Task: estimate the r2SCAN+rVV10 result for C1 Re2 in P6₃/mmc.
Answer: maximum Drude plasma frequency 8.12 eV and ratio of the highest to the intermediate plasma energy ħω_p 1.6

Q: What does r2SCAN+rVV10 give for zinc-blende CuCl?
A: The maximum eigenvalue of the hole effective-mass tensor is 1.67 m₀, the splitting between the top two valence bands at the VBM is 0.00 eV, the closest approach in energy of the next band to the lowest conduction band in the vicinity of the CBM is 5.00 eV and the minimum energy spacing between the highest and second-highest valence bands near the band edge is 0.00 eV.
Experiment gives it a hole mass of 2 m_e.

Task: estimate the r2SCAN+rVV10 result for As1 K2 P2 in Fmmm.
Answer: calculated Kane energy EP of the lowest direct interband transition 0.03 eV

Q: What does r2SCAN give for As4 Rb5 in C2/m?
A: The atomic volume is 36.1 Å3/atom.

Task: estimate the optB86b-vdW result for I1 Lu1 O3 Th1 in P4/nmm.
Answer: volumetric mass density 8.59 g cm⁻³ and E_hull (compound itself excluded from the hull) 17 meV/atom

Q: What does PBEsol give for Ba1 Pd3 Pt2 in P6/mmm (wavelength: 633, thickness: 10)?
A: The spectrally averaged (400–700 nm) volume-normalised absorption of a small nanosphere in water is 16.0 μm² per μm³, the spectrally averaged (700–1350 nm) volume-normalised absorption of a small nanosphere in water is 4.1 μm² per μm³ and the mean imaginary relative permittivity ε″ due to interband transitions in the 800–2500 nm range is 41.6.

Task: estimate the r2SCAN, of the electrons alone result for LiBr₃·2H₂O in P1.
Answer: linear birefringence 0.604 and refraction index 1.771

Task: estimate the r2SCAN result for Heusler LiIrGa₂.
Answer: volumetric mass density 10.27 g cm⁻³, cohesive energy 4.13 eV/atom and DOS(EF) 0.36 per eV per atom

Task: estimate the r2SCAN result for In2 Li1 P2 in R-3m.
Answer: calculated bandgap 0.87 eV

Q: What does r2SCAN+rVV10 give for Br1 In1 Te1 in P2₁/c?
A: The εs is 10.3.

Q: What does isotropic Eliashberg theory in PBEsol give for Cu1 In2 in Fm-3m?
A: The Tc (isotropic Migdal–Eliashberg) is 0.0 K.

Q: What does r2SCAN give for Cd1 Na2 S4 Si1 in I-4?
A: The εs is 7.8.

Task: estimate the r2SCAN result for Hf1 Zr1 in Pnma.
Answer: E_form 0.01 eV/atom

Q: What does r2SCAN+rVV10 give for N1 P3 Se3 in R3?
A: The atomic volume is 22.5 Å3/atom.

Task: estimate the r2SCAN result for Nd2InGe2 in P4/mbm.
Answer: volumetric mass density 7.36 g cm⁻³, E_hull (compound itself excluded from the hull) -26 meV/atom and DOS(EF) 0.41 per eV per atom

Q: What does r2SCAN+rVV10, harmonic give for Cs2 I6 Sn1 in Fm-3m (element: Cs)?
A: The r2SCAN frequency of the lowest optical mode at Γ (negative values denote imaginary frequencies) is 14 cm-1, the highest optical phonon frequency at the Gamma point calculated with r2SCAN without LO/TO splitting is 162 cm-1, the r2SCAN minimum phonon frequency ω_min over cell-doubling modes (< 0 if imaginary) is 17 cm-1, the r²SCAN minimum phonon frequency (negative if imaginary, otherwise set to 0) is 0 cm-1, the highest phonon frequency calculated with r2SCAN is 178 cm-1 and the average phonon frequency (r2SCAN) is 69 cm-1.